First-principles data

At the r2SCAN+rVV10 level, rock-salt europium monoselenide shows a C_abs/V of a small sphere in water (400–700 nm) of 6.3 μm²/μm³ and a C_abs/V of a small sphere in water (700–1350 nm) of 9.6 μm²/μm³. According to r²SCAN, tetragonal BaRhZn2Ga (P4/mmm, No. 123) has a C_abs/V of a small sphere in water (400–700 nm) of 11 μm²/μm³ and a C_abs/V of a small sphere in water (700–1350 nm) of 5.2 μm²/μm³. According to r²SCAN, rhombohedral Hf2PS (R3m, No. 160) has a C_abs/V of a small sphere in water (400–700 nm) of 24 μm²/μm³ and a C_abs/V of a small sphere in water (700–1350 nm) of 5.1 μm²/μm³. At the r²SCAN level, NiB (Cmcm) shows a C_abs/V of a small sphere in water (400–700 nm) of 16 μm²/μm³ and a C_abs/V of a small sphere in water (700–1350 nm) of 7.5 μm²/μm³. At the r²SCAN level, orthorhombic HfMnAl2 (Cmcm, No. 63) shows a C_abs/V of a small sphere in water (400–700 nm) of 14 μm²/μm³ and a C_abs/V of a small sphere in water (700–1350 nm) of 3.9 μm²/μm³. At the r²SCAN level, rhombohedral Hf2AlC (R-3m, No. 166) shows a C_abs/V of a small sphere in water (400–700 nm) of 13 μm²/μm³ and a C_abs/V of a small sphere in water (700–1350 nm) of 6.0 μm²/μm³. According to r²SCAN, tetragonal Ti2MnGe2 (P4/mbm, No. 127) has a C_abs/V of a small sphere in water (400–700 nm) of 15 μm²/μm³ and a C_abs/V of a small sphere in water (700–1350 nm) of 5.2 μm²/μm³. According to r2SCAN+rVV10, orthorhombic La2AuN (Pnma, No. 62) has a C_abs/V of a small sphere in water (400–700 nm) of 23 μm²/μm³ and a C_abs/V of a small sphere in water (700–1350 nm) of 11 μm²/μm³. At the r²SCAN level, tetragonal SrPd4Sn4 (I4/m, No. 87) shows a C_abs/V of a small sphere in water (400–700 nm) of 16 μm²/μm³ and a C_abs/V of a small sphere in water (700–1350 nm) of 3.0 μm²/μm³. At the r²SCAN level, cubic Ca12MgAg6 (Im-3, No. 204) shows a C_abs/V of a small sphere in water (400–700 nm) of 56 μm²/μm³ and a C_abs/V of a small sphere in water (700–1350 nm) of 5.4 μm²/μm³. At the r²SCAN level, orthorhombic ZrPd2Pt (Cmcm, No. 63) shows a C_abs/V of a small sphere in water (400–700 nm) of 8.3 μm²/μm³ and a C_abs/V of a small sphere in water (700–1350 nm) of 3.1 μm²/μm³. At the r²SCAN level, tetragonal Mg2PdCu (P4/mmm, No. 123) shows a C_abs/V of a small sphere in water (400–700 nm) of 25 μm²/μm³ and a C_abs/V of a small sphere in water (700–1350 nm) of 1.6 μm²/μm³. According to r²SCAN, hexagonal Y2NS (P6_3/mmc, No. 194) has a C_abs/V of a small sphere in water (400–700 nm) of 21 μm²/μm³ and a C_abs/V of a small sphere in water (700–1350 nm) of 14 μm²/μm³. At the r²SCAN level, orthorhombic ScRuAl4 (Pmma, No. 51) shows a C_abs/V of a small sphere in water (400–700 nm) of 14 μm²/μm³ and a C_abs/V of a small sphere in water (700–1350 nm) of 4.1 μm²/μm³. At the r²SCAN level, orthorhombic Zr5Sn2Ge2 (Cmce, No. 64) shows a C_abs/V of a small sphere in water (400–700 nm) of 14 μm²/μm³ and a C_abs/V of a small sphere in water (700–1350 nm) of 5.9 μm²/μm³. At the r²SCAN level, BaAgZnIn2 (Imm2) shows a C_abs/V of a small sphere in water (400–700 nm) of 20 μm²/μm³ and a C_abs/V of a small sphere in water (700–1350 nm) of 5.7 μm²/μm³. At the r²SCAN level, cubic Co3CdN (Pm-3m, No. 221) shows a C_abs/V of a small sphere in water (400–700 nm) of 16 μm²/μm³ and a C_abs/V of a small sphere in water (700–1350 nm) of 4.8 μm²/μm³. According to r²SCAN, La2Ni5Zn5 (Pmmm) has a C_abs/V of a small sphere in water (400–700 nm) of 18 μm²/μm³ and a C_abs/V of a small sphere in water (700–1350 nm) of 4.9 μm²/μm³. At the r²SCAN level, tetragonal Nb3Ir4Ga (P4/mmm, No. 123) shows a C_abs/V of a small sphere in water (400–700 nm) of 8.9 μm²/μm³ and a C_abs/V of a small sphere in water (700–1350 nm) of 6.5 μm²/μm³. According to r²SCAN, orthorhombic MgAu4 (Imma, No. 74) has a C_abs/V of a small sphere in water (400–700 nm) of 24 μm²/μm³ and a C_abs/V of a small sphere in water (700–1350 nm) of 1.9 μm²/μm³. According to r²SCAN, tetragonal Mg5Au4Zn4 (I4/m, No. 87) has a C_abs/V of a small sphere in water (400–700 nm) of 10 μm²/μm³ and a C_abs/V of a small sphere in water (700–1350 nm) of 1.9 μm²/μm³. According to r²SCAN, monoclinic Hf3Ir7Si4 (C2/m, No. 12) has a C_abs/V of a small sphere in water (400–700 nm) of 11 μm²/μm³ and a C_abs/V of a small sphere in water (700–1350 nm) of 4.3 μm²/μm³. According to r²SCAN, Hf5GaSn3 (P63/mcm) has a C_abs/V of a small sphere in water (400–700 nm) of 13 μm²/μm³ and a C_abs/V of a small sphere in water (700–1350 nm) of 5.6 μm²/μm³. According to r²SCAN, HfPdAu (Cmmm) has a C_abs/V of a small sphere in water (400–700 nm) of 8.6 μm²/μm³ and a C_abs/V of a small sphere in water (700–1350 nm) of 8.0 μm²/μm³.